With r2SCAN meta-GGA, we obtain for O2Sc2Se (P-3m1) a frequency of the lowest Γ-point optical mode (negative values denote imaginary frequencies) of 149.8 cm⁻¹.

With HSE06 hybrid DFT, we obtain for ordered Sr0.5Ca0.5Ag2S2 (C2/m) (on the lattice of BaCaAg4S4) a frequency of the lowest Γ-point optical mode (negative values denote imaginary frequencies) of 39.05 cm⁻¹.

With r2SCAN meta-GGA, we obtain for Co3Cr (Pm-3m) a frequency of the lowest Γ-point optical mode (negative values denote imaginary frequencies) of 189.2 cm⁻¹.

With optPBE-vdW, we obtain for AgPt2V (P4/mmm) a frequency of the lowest Γ-point optical mode (negative values denote imaginary frequencies) of 78.76 cm⁻¹.

With DFT (PBEsol), we obtain for ZrGa2 (Cmcm) a frequency of the lowest Γ-point optical mode (negative values denote imaginary frequencies) of 74.39 cm⁻¹.

Calculations on BaFS2Y (P4/mmm) with PET-MAD-S 1.6+D3(BJ) (machine-learned potential) yield a frequency of the lowest Γ-point optical mode (negative values denote imaginary frequencies) of 42.97 cm⁻¹.

With DFT (PBEsol), we obtain for AuCaNiSi2 (I-4m2) a frequency of the lowest Γ-point optical mode (negative values denote imaginary frequencies) of 91.61 cm⁻¹.

Calculations on ordered ZnSn0.5Si0.5O3 (R3) (+1.2% biaxial strain in the (11-20) plane) with r2SCAN meta-GGA yield a frequency of the lowest Γ-point optical mode (negative values denote imaginary frequencies) of 103.3 cm⁻¹, a one-third of the trace of the high-frequency dielectric tensor of 4.075 and a zero-frequency electronic refractive index (directional average) of 2.019.

Calculations on BaGaNiPd (R3m) with DFT (PBEsol) yield a frequency of the lowest Γ-point optical mode (negative values denote imaginary frequencies) of 52.36 cm⁻¹, a basal-plane ρe-ph at room temperature of 20.29 μΩ cm, a ρph(300 K) along c of 87.66 μΩ cm, an electron-phonon coupling parameter of 0.469 and an average distance an electron travels between collisions at room temperature of 6.271 nm.

With DFT (PBEsol), we obtain for CaCu4P2 (R-3m) a frequency of the lowest Γ-point optical mode (negative values denote imaginary frequencies) of 95.13 cm⁻¹.

Calculations on HgMg6Se3Te4 (R3m) with r2SCAN meta-GGA yield a frequency of the lowest Γ-point optical mode (negative values denote imaginary frequencies) of 16.78 cm⁻¹.

With r2SCAN meta-GGA, we obtain for cubic CaF6Zr (Fm-3m) (+0.8% biaxial strain in the (001) plane) a frequency of the lowest Γ-point optical mode (negative values denote imaginary frequencies) of 36.06 cm⁻¹, a one-third of the trace of the high-frequency dielectric tensor of 1.889, a zero-frequency electronic refractive index (directional average) of 1.374 and an optical anisotropy Δn (ne − no) of 0.000.